Simulation summary

compound; symmetry; case; functional; result
Al3AsGa3Sb5; Pm, monoclinic; In_Ga (site 1 of 3), 1-in-6 replacement; SOGGA; ΔE_sub 0.15 eV
PtSi2Ti2; P4/mbm, tetragonal; (100)-oriented surface, 15.4 Å thick film; DFT-HSE06; theoretical energy band gap 0.00 eV